| Crystal | Symmetry | System | Method | Result |
|---|---|---|---|---|
| Mg$_{2}$TeSe | P4/mmm | superlattice with 1/1 periodicity | DFT (PBE) | electron band mass 0.24 m_0 |
| Au$_{2}$Cu$_{2}$In$_{3}$Sn | Pmm2 | - | DFT (PBE) | length of lattice vector a 3.717 angstrom; unit-cell edge length b 4.214 angstrom; lattice constant c 10.37 angstrom; density ρ 10.06 g/cm³; mean nearest-neighbour (NN) spacing 2.745 angstrom; mean separation ⟨d⟩ between copper and its 9 closest neighbors 2.783 angstrom |
| InAlAsSb | Pmm2 | - | LAK | theoretical electronic band gap 0.68 eV |
| HfSe$_{2}$ | - | two-dimensional (2D) nanosheet, 2L, θ = 0°, Se aligned over a deeper Se atom | DFT-LDA | ionisation energy 5.53 eV |
| WSSe | - | two-dimensional (2D) nanosheet | PBE+D3(BJ) | theoretical electronic band gap 1.79 eV |
| Ni$_{7}$Sn$_{2}$Si$_{2}$ | P3m1 | superlattice with 2/2 periodicity | MACE-MPA-0 (machine-learned potential) | mean atomic volume 13.3 Å³/atom |
| MoWN$_{2}$ | P$\bar{6}$m2 | superlattice with 4/4 periodicity | PET-OMat-S (machine-learned potential) | mean atomic volume 10.1 Å³/atom |
| AlInGa2N2As2 | Pmm2 | 2 + 2 superlattice | SCAN | DOS within ~0.4 eV of E$_{F}$ 0.118 states/eV per atom |
| Mg₂SeSO₂ | R3m | superlattice, 2/2 stacking | DFT (PBEsol) | density ρ 3.475 g/cm³; mean nearest-neighbour (NN) spacing 1.962 angstrom; length of lattice vector a 3.358 angstrom; lattice constant c 56.28 angstrom; average S nearest-neighbor distance 1.711 angstrom; average Se nearest-neighbor distance 2.302 angstrom |
| Mo$_{2}$S$_{3}$Se | P3m1 | - | PBE+D3(BJ) | electron band mass 0.57 m_0 |
| BaSrTiSnO$_{6}$ | P4/mmm | superlattice with 2/2 periodicity | DFT (PBEsol) | theoretical electronic band gap 1.70 eV |
| Pb$_{2}$HfZrO$_{6}$ | P4mm | superlattice with 1/1 periodicity | DFT-LDA | hole effective mass (harmonic mean over directions) 0.571 m_0 |